Simulation summary

r2SCAN run on orthorhombic CaLaAgSe3 (Pnma) finished: magnetic moment per atom = 0.0 μ_B/atom
r2SCAN run on GePoO4 (I41/a) finished: magnetic moment per atom = 0.0 μ_B/atom
r2SCAN run on LaLu3Pd2 (P4/mmm) finished: magnetic moment per atom = 0.0 μ_B/atom
r2SCAN run on Mg4NiSi (Cmce) finished: magnetic moment per atom = 0.0 μ_B/atom
r2SCAN run on Li2Zr7S9 (P-3m1) finished: magnetic moment per atom = 0.0 μ_B/atom
r2SCAN run on tetragonal NbTcN (P4/nmm) finished: magnetic moment per atom = 0.0 μ_B/atom
r2SCAN+rVV10 run on trigonal Li3TaMo2Os2Ir4 (P-3m1) finished: magnetic moment per atom = 0.0 μ_B/atom
r2SCAN+D4 run on NbS2 (R-3m) finished: magnetic moment per atom = 0.0 μ_B/atom
r2SCANh run on rhombohedral KNbO3 (R-3) finished: magnetic moment per atom = 0.0 μ_B/atom
r2SCAN run on orthorhombic Cs3YSb2 (Ibam) finished: magnetic moment per atom = 0.0 μ_B/atom
r2SCAN run on tetragonal MgTaN2 (I4_1/amd) finished: magnetic moment per atom = 0.0 μ_B/atom
r2SCAN+rVV10 run on half-Heusler HfCoBi finished: magnetic moment per atom = 0.0 μ_B/atom
r2SCAN run on orthorhombic perovskite SrRhO3 finished: magnetic moment per atom = 0.2 μ_B/atom
r2SCAN run on KHf2Zr6As4Te8 (P-3m1) finished: magnetic moment per atom = 0.0 μ_B/atom
HSE06 run on trigonal CsCu3O2 (P-3m1) finished: magnetic moment per atom = 0.0 μ_B/atom
vdW-DF3-opt2 run on monoclinic KTa2RuTe3 (Pm) finished: magnetic moment per atom = 0.0 μ_B/atom
r2SCAN run on orthorhombic Ca2OBr2 (Ibam) finished: magnetic moment per atom = 0.0 μ_B/atom
r2SCANh run on CsLuGeO4 (Pna21) finished: magnetic moment per atom = 0.0 μ_B/atom
r2SCAN+rVV10 run on tetragonal V2Se (P4/nmm) (remark: the magnetic order is undecided) finished: magnetic moment per atom = 0.0 μ_B/atom
r2SCAN run on orthorhombic NaHg5 (Immm) finished: magnetic moment per atom = 0.0 μ_B/atom
r2SCAN run on InGaO3 II finished: magnetic moment per atom = 0.0 μ_B/atom
r2SCAN run on hexagonal Sc2Ru3Si (P6_3/mmc) (remark: the magnetic order is undecided) finished: magnetic moment per atom = 0.3 μ_B/atom
r2SCAN+rVV10 run on monoclinic KNaCu6S4 (Cm) finished: magnetic moment per atom = 0.0 μ_B/atom
r2SCAN run on Ba6Gd2Te3O18 (I4/mmm) (remark: the magnetic order is undecided) finished: magnetic moment per atom = 0.0 μ_B/atom
r2SCAN run on KZnAlS3 (Cc) finished: magnetic moment per atom = 0.0 μ_B/atom
r2SCAN+rVV10 run on orthorhombic Ra6Pt2TlBi (Pmn2_1) finished: magnetic moment per atom = 0.0 μ_B/atom
r2SCAN+rVV10 run on rhombohedral NaVO3 (R-3) finished: magnetic moment per atom = 0.0 μ_B/atom
r2SCAN+U run on hexagonal In3VO4 (P6_3) finished: magnetic moment per atom = 0.0 μ_B/atom
r2SCAN run on orthorhombic Ta8MoGa2Sn (Cccm) finished: magnetic moment per atom = 0.0 μ_B/atom
r2SCAN+rVV10 run on cubic NF3 (F23) finished: magnetic moment per atom = 0.0 μ_B/atom
r2SCAN run on tetragonal CsTaO3 (P4mm) finished: magnetic moment per atom = 0.0 μ_B/atom
r2SCAN run on Na2Si2O5 (I41) finished: magnetic moment per atom = 0.0 μ_B/atom